Calculated properties

Task: estimate the AM05 result for C1 Mo3 N5 Nb3 [P4mm, No. 99] (lattice fixed to that of Ta3Nb3CN5).
Answer: density of states within about 0.4 eV of the Fermi level 0.466 states/eV per atom

Task: estimate the LDA result for Mo2 S7 Se1 V2 [Pm, No. 6] (uniaxially strained by -1% along [001]).
Answer: density of states within about 0.4 eV of the Fermi level 0.412 states/eV per atom, largest spin moment on one atom 0.000 μB and spin polarisation near the Fermi level -15.66 %

Task: estimate the PBE+SOC result for Hf3 Ni2 Si3 [Cmcm, No. 63] (+0.5% isotropic strain within the (001) plane).
Answer: density of states within about 0.4 eV of the Fermi level 0.476 states/eV per atom

Q: What does LDA give for Fe9PtPd2 [Cmmm] (+3.6% shear strain between [100] and [010])?
A: The density of states within about 0.4 eV of the Fermi level is 1.397 states/eV per atom, the spin polarisation near the Fermi level is -15.06 % and the largest spin moment on one atom is 2.501 μB.

Task: estimate the r2SCAN result for Pd2Se3S [P21] (+1.5% biaxial strain in the (001) plane).
Answer: density of states within about 0.4 eV of the Fermi level 0.315 states/eV per atom

Task: estimate the PBEsol result for O1 W3 [P-31c, No. 163].
Answer: density of states within about 0.4 eV of the Fermi level 0.695 states/eV per atom

Task: estimate the PBE result for Al4 Mn1 [Im-3m, No. 229] (lattice fixed to that of MnGa4) (remark: doubtful).
Answer: density of states within about 0.4 eV of the Fermi level 0.445 states/eV per atom

Q: What does PBE+D3(BJ) give for B5 N6 Sb1 [R32, No. 155] (remark: doubtful)?
A: The density of states within about 0.4 eV of the Fermi level is 0.361 states/eV per atom.

Q: What does PBE give for O4 Ti1 W1 [P21/c, No. 14]?
A: The density of states within about 0.4 eV of the Fermi level is 0.555 states/eV per atom.

Q: What does GFN1-xTB (tight binding) give for Mo1 Re1 S8 W2 [P3m1, No. 156] (-0.8% isotropic strain within the (11-20) plane) (remark: doubtful: it relaxed to a cell whose proportions differ from the given one's by over 8%)?
A: The density of states within about 0.4 eV of the Fermi level is 0.216 states/eV per atom, the energy relative to the unstrained cell is 0.791 meV/atom and the mean in-plane stress, positive in tension is -0.932 GPa.

Task: estimate the PBE result for W3Mo [C2/m] (Immm order).
Answer: density of states within about 0.4 eV of the Fermi level 0.517 states/eV per atom

Q: What does LDA give for Al3 Ir1 Rh2 [C2/m, No. 12] (-1.2% isotropic strain within the (001) plane) (remark: doubtful: the average over energy may be far from the value at the Fermi level itself, and can even change the other way)?
A: The density of states within about 0.4 eV of the Fermi level is 0.278 states/eV per atom.

Q: What does LDA give for Ge15 Pb1 [P3m1, No. 156]?
A: The density of states within about 0.4 eV of the Fermi level is 0.072 states/eV per atom.

Task: estimate the LDA (VWN) result for Hg1 Mg5 [P2/m, No. 10] (lattice fixed to that of Mg5Zn).
Answer: density of states within about 0.4 eV of the Fermi level 0.336 states/eV per atom

Q: What does PBEsol give for AgCuAu2Sn2 [Cmcm] (+2.4% biaxial strain in the (001) plane, other dimensions held)?
A: The density of states within about 0.4 eV of the Fermi level is 0.347 states/eV per atom and the mean in-plane stress, positive in tension is 4.940 GPa.

Q: What does LDA give for orthorhombic WTe2?
A: The density of states within about 0.4 eV of the Fermi level is 0.289 states/eV per atom.

Task: estimate the PBE+D3(BJ) result for Mo1 Se2 Te2 W1 [Pm, No. 6] (shear strain of +5.4% between the [100] and [010] directions).
Answer: density of states within about 0.4 eV of the Fermi level 0.308 states/eV per atom, energy relative to the unstrained cell 11.52 meV/atom and shear stress 3.070 GPa

Q: What does TPSS give for B1 Ni4 Y1 [P6/mmm, No. 191]?
A: The density of states within about 0.4 eV of the Fermi level is 0.567 states/eV per atom.

Q: What does PBE give for Ni1 Pt3 Si4 [Pmc21, No. 26]?
A: The density of states within about 0.4 eV of the Fermi level is 0.279 states/eV per atom.

Task: estimate the PBE result for Al2 C4 Ta3 Ti3 [P-3m1, No. 164] (+1.2% isotropic strain within the (0001) plane).
Answer: density of states within about 0.4 eV of the Fermi level 0.305 states/eV per atom, energy relative to the unstrained cell 4.708 meV/atom and mean in-plane stress, positive in tension 4.874 GPa

Task: estimate the r2SCAN result for Fe5B2Si [I4/mcm].
Answer: density of states within about 0.4 eV of the Fermi level 0.537 states/eV per atom, spin polarisation near the Fermi level -39.40 % and largest spin moment on one atom 2.587 μB

Q: What does rev-vdW-DF2 give for Mo1 S2 Te6 W3 [Pm, No. 6] (uniaxially strained by -2.4% along [100])?
A: The density of states within about 0.4 eV of the Fermi level is 0.278 states/eV per atom, the energy relative to the unstrained cell is 5.862 meV/atom and the uniaxial stress, positive in tension is -3.397 GPa.

Q: What does PBE give for Mn1 O4 Ti1 Zn1 [Imma, No. 74] (uniaxially strained by -0.75% along [001])?
A: The density of states within about 0.4 eV of the Fermi level is 0.324 states/eV per atom, the spin polarisation near the Fermi level is 48.05 %, the largest spin moment on one atom is 3.837 μB, the energy relative to the unstrained cell is 0.316 meV/atom and the uniaxial stress, positive in tension is -0.923 GPa.

Task: estimate the LDA result for Co9 Ta2 Ti1 [P-3m1, No. 164].
Answer: density of states within about 0.4 eV of the Fermi level 1.237 states/eV per atom